{"compound": "chalcopyrite LiInSe2", "space_group": "I-42d", "method": "PET-OMat-S (machine-learned potential)", "heat of formation [eV per atom]": -0.89}